DFT results

With PET-OMat-S (machine-learned potential), we obtain for AgAuSn2 (Imm2) a bulk modulus of 64 GPa.
Calculations on CoMnNi6 (C2/m) with MACE-MPA-0 (machine-learned potential) yield a volume of 11.2 Å³/atom.
With MACE-MPA-0 (machine-learned potential), we obtain for Cd3SSe2 (P-3m1) a volume of 22.7 Å³/atom.
With MACE-MPA-0 (machine-learned potential), we obtain for Cd2Pb3S4Se (R3m) a bulk modulus of 53 GPa.
Calculations on Ba2ScNbO6 (Pmm2) (+1.2% biaxial strain in the (010) plane) with DFT (r2SCAN) yield a mean electron mass of 1.09 m_e.
With DFT-PBE, we obtain for HfN2Zr (P4/mmm) a resistivity times mean free path, ρλ (mean over directions) of 6.618 10⁻¹⁶ Ω m², a resistivity times mean free path, ρλ (in the basal plane) of 6.589 10⁻¹⁶ Ω m², a resistivity times mean free path, ρλ (along c) of 6.677 10⁻¹⁶ Ω m², a Poisson's ratio (Hill average) of 0.253, a longitudinal speed of sound in a polycrystal of 6.687 km/s and a transverse speed of sound in a polycrystal of 3.843 km/s.
Calculations on MgS3 (P-421m) with WC (remark: without LO-TO splitting) yield a top optical phonon of 430 cm-1.
Calculations on Si2GeSn (P-4m2) with DFT (LDA) yield a volume of 23.5 Å³/atom.
With DFT (LDA), we obtain for InGaAlAs3 (Cm) a calculated smallest direct gap of 0.402 eV.
With PBE0, we obtain for BaO6SrTi2 (P4mm) (+2.4% [100] uniaxial strain, lateral dimensions fixed) a calculated band gap of 3.98 eV. Experiment gives Ba0.5Sr0.5TiO3 (alloy, Pm-3m) an optical gap of 3.05 eV (film, spin-coated at 5500 rpm on Si(100), annealed 850 C, reflectance Tauc plot).
With PET-OMAD-S (machine-learned potential), we obtain for Mg4SSeTe2 (Amm2) a bulk modulus of 41 GPa.
With DFT-PBE, we obtain for CsCl-type CoZr (remark: without LO-TO splitting) a top optical phonon of 184 cm-1.
Calculations on GeMoNi (I4mm) with optB86b-vdW yield an energy of formation of 0.02 eV/atom.
Calculations on Ni3PdSi4 (Pm) with DFT-PBE yield an energy of formation of -0.46 eV/atom.
Calculations on a sheet of BiSbS3 (+2.4% biaxial strain in its plane) with HSE06@PBE yield a calculated smallest direct gap of 1.687 eV.
With DFT-PBEsol, we obtain for TiSnSi2O8 (Pm) a mean electron mass of 1.10 m_e.